Sr$_{2}$Au$_{5}$Zn$_{5}$ in Cmmm
functional: r2SCAN, with independent particles
film extinction coefficient at 248 nm: 1.62
film n at 248 nm: 1.36

Ca$_{3}$Mo$_{2}$O$_{7}$ in Cmc2$_{1}$
functional: r2SCAN with the gap of HSE06, with independent particles
film extinction coefficient at 248 nm: 0.42
film n at 248 nm: 2.37